Computed values

| Formula | Symmetry | System | experimental value | Method | Remark | Electron effective mass [electron masses] |
|---|---|---|---|---|---|---|
| GaB2N3 | R32 | - | - | LDA | - | 0.79 |
| CSi2O6 | C222 | - | - | r²SCAN | - | 0.53 |
| BaSrHf2O6 | P4/mmm, tetragonal | +1% strain applied along the [010] axis | - | PBE | - | 0.48 |
| Bi2ScAlO6 | C2/m, monoclinic | - | - | PBEsol | - | 0.22 |
| Zn2Hg2S3Se | Pmm2, orthorhombic | -0.8% strain applied along the [100] axis | - | PBE | doubtful: the gap is so narrow that the bands may be inverted | 0.04 |
| Zn4SSeTe2 | Pm, monoclinic | - | - | PBE | - | 0.09 |
| MgZnSiGeO6 | R3, rhombohedral | (0001)-plane biaxial strain: -3% | - | PBE | - | 0.35 |
| GeTi3O8 | R3m, rhombohedral | (0001)-plane biaxial strain: +2.4% | - | GFN1-xTB (tight binding) | doubtful | 2.25 |
| SiGe | Imm2, orthorhombic | -1.6% strain applied along the [100] axis | - | PW91 | doubtful | 0.25 |
| ZrCl4 | P2/c | at 4 GPa | - | LDA | - | 1.10 |
| 18R-zinc sulphide | - | -0.5% strain applied along the [0001] axis | unstrained ZnS (phase not stated): electron mass 0.28 m_e (at Γ) | WC | - | 0.17 |
| LuGa2AlS6 | R3 | - | - | r2SCAN+rVV10 | - | 0.41 |